DFT results

CH$_3$CH$_2$I* → C$_2$H$_5$* + I* on Mo(110) precovered with 1.8 CH$_2$CHCHCH$_2$/nm² (cell cross-section 1.12 nm^2) was studied in harmonic transition-state theory on optB88-vdW//rev-vdW-DF2 (remark: the same calculation in rev-vdW-DF2 missed its lab check on clean surfaces' barriers; the layer has a lower arrangement that the search missed; any barrier to entering the layer is left out; the saddle is mainly another motion than the bond's breaking; further bonds break past the saddle), where its log10 of the reactive sticking coefficient at 300 °C, neglecting site blocking by the layer equals 0.0.
Within harmonic transition-state theory on r²SCAN+rVV10//rev-vdW-DF2, the reaction AlH3(N(CH3)3)* → AlH3* + N(CH3)3* on Al-terminated RuAl(100) precovered with 2.5 Me-amd per nm² (1.61 nm² cell, Me-amd: N,N'-dimethylacetamidinate) (remark: the same calculation in rev-vdW-DF2 missed its lab check on clean surfaces' barriers; any barrier to entering the layer is left out; only an estimate, as no saddle converged; may be too fast, as any rise to the separated fragments isn't counted) is found to have a log10 of the reactive sticking coefficient at 300 °C, neglecting site blocking by the layer of 0.0.
the reaction Ni(CH2CHCH2)(Cp)* → Ni(CH2CCH2)(Cp)* + H* on Ni-terminated δ-Ni2Si(100) (axes b < a < c) precovered with 4.8 I per nm² (cell cross-section 1.05 nm^2) was studied in harmonic transition-state theory on r²SCAN+rVV10//rev-vdW-DF2 (remark: the same calculation in rev-vdW-DF2 missed its lab check on clean surfaces' barriers; the barrier may be too high, as the path starts above the reactants' lowest state; the layer rearranges into a higher form than its reference, and a lower one may exist; a lower path may have been missed; any barrier to entering the layer is left out; may be too fast, as any rise to the separated fragments isn't counted), where its log10 of the reactive sticking coefficient at 300 °C, neglecting site blocking by the layer equals -5.4.
the elementary step NbBr$_5$* → NbBr$_4$* + Br* on the Si termination of NbSi$_2$(10$\bar{1}$2) at 5.2 nm⁻² I precoverage (cell cross-section 1.53 nm^2) was studied in harmonic transition-state theory on r²SCAN+rVV10//rev-vdW-DF2 (remark: the same calculation in rev-vdW-DF2 missed its lab check on clean surfaces' barriers; the saddle has no imaginary mode on a rigid slab; the surface itself rearranges; the layer rearranges into a higher form than its reference, and a lower one may exist; may be too fast, as any rise to the separated fragments isn't counted), where its log10 of the reactive sticking coefficient at 300 °C, neglecting site blocking by the layer equals -9.7.
AlCl₃(ads) → AlCl₂(ads) + Cl(ads) on Al₃Ti(110) (Al termination, F precoverage 15.0 nm⁻²) (1.4 nm² cell) was studied in harmonic transition-state theory on optB88-vdW//rev-vdW-DF2 (remark: the same calculation in rev-vdW-DF2 missed its lab check on clean surfaces' barriers; the saddle has no imaginary mode on a rigid slab; the surface itself rearranges; counts from the reactant's rearranged layer; may include a further rebuilding of the surface; any barrier to entering the layer is left out; may be too fast, as any rise to the separated fragments isn't counted), where its log10 of the reactive sticking coefficient at 300 °C, neglecting site blocking by the layer equals 0.0.
(CH₃)₂NNH₂* dissociation to N(CH₃)₂* + NH₂* on Ru(0001) with 2.5 acac/nm² preadsorbed (1.59 nm² cell, acac: acetylacetonate) was studied in harmonic transition-state theory on rev-vdW-DF2 (remark: this method missed its lab check on clean surfaces' barriers; any barrier to entering the layer is left out; may be too fast, as any rise to the separated fragments isn't counted), where its log10 of the reactive sticking coefficient at 300 °C, neglecting site blocking by the layer equals -0.5.
Within harmonic transition-state theory on rev-vdW-DF2, the reaction Ir(hfac)(CO)2* → Ir(hfac)(CO)* + CO* on Ir(111) precovered with 4.3 C2H5 per nm² (1.61 nm² cell, hfac: hexafluoroacetylacetonate) (remark: this method missed its lab check on clean surfaces' barriers; any barrier to entering the layer is left out; may be too fast, as any rise to the separated fragments isn't counted) is found to have a log10 of the reactive sticking coefficient at 300 °C, neglecting site blocking by the layer of 0.0.
Within harmonic transition-state theory on r²SCAN+rVV10//rev-vdW-DF2, H$_2$O$_2$* → OOH* + H* on Cp-precovered Rh(111) (1.9 Cp/nm²) (cell cross-section 1.57 nm^2) (remark: the same calculation in rev-vdW-DF2 missed its lab check on clean surfaces' barriers; any barrier to entering the layer is left out; the slab's lower magnetic state isn't used; may be too fast, as any rise to the separated fragments isn't counted; a reactant or product has no intact minimum; further bonds break past the saddle) is found to have a log10 of the reactive sticking coefficient at 300 °C, neglecting site blocking by the layer of -0.1.
the reaction SiH3Cl* → SiH2Cl* + H* on Si-terminated PtSi(011) (axes b < a < c) precovered with 3.8 CH3 per nm² (cell cross-section 1.58 nm^2) was studied in harmonic transition-state theory on r²SCAN+rVV10//rev-vdW-DF2 (remark: the same calculation in rev-vdW-DF2 missed its lab check on clean surfaces' barriers; any barrier to entering the layer is left out), where its log10 of the reactive sticking coefficient at 300 °C, neglecting site blocking by the layer equals -1.5.
Within harmonic transition-state theory on optB88-vdW//rev-vdW-DF2, the reaction Co(CH2CHCH2)(CO)3* → Co(CH2CHCH2)(CO)2* + CO* on Co/Si-terminated CoSi(100) precovered with 20.5 Co per nm² (1.56 nm² cell) (remark: the same calculation in rev-vdW-DF2 missed its lab check on clean surfaces' barriers; the barrier may be far too high, as the top wasn't joined to the reactant; no saddle, as the path falls straight to the products; may be too fast, as any rise to the separated fragments isn't counted) is found to have a log10 of the reactive sticking coefficient at 300 °C of 0.0.
the reaction SiCl$_2$F$_2$* → SiCl$_2$F* + F* on Ru/Si-terminated CsCl-type RuSi(110) precovered with 12.3 F per nm² (cell cross-section 0.97 nm^2) was studied in harmonic transition-state theory on optB88-vdW//rev-vdW-DF2 (remark: the same calculation in rev-vdW-DF2 missed its lab check on clean surfaces' barriers; the layer has a lower arrangement that the search missed; the surface itself rearranges; counts from the reactant's rearranged layer; may include a further rebuilding of the surface; only an estimate, as no saddle converged), where its log10 of the reactive sticking coefficient at 300 °C, neglecting site blocking by the layer equals -20.5.
the reaction HCN* → CH* + N* on Si-terminated tetragonal WSi2(112) precovered with 12.1 N per nm² (1.24 nm² cell) was studied in harmonic transition-state theory on optB88-vdW//rev-vdW-DF2 (remark: the same calculation in rev-vdW-DF2 missed its lab check on clean surfaces' barriers; the layer has a lower arrangement that the search missed; the barrier may be too high, as the path starts above the reactants' lowest state; the saddle has no imaginary mode on a rigid slab; the surface itself rearranges; counts from the reactant's rearranged layer; the top may be too high, as its layer is in a higher form than the reactant's; may include a further rebuilding of the surface; a lower path, on which other bonds change too, may exist; the barrier may be too low, as DFT didn't follow the whole path; any barrier to entering the layer is left out), where its log10 of the reactive sticking coefficient at 300 °C, neglecting site blocking by the layer equals -1.8.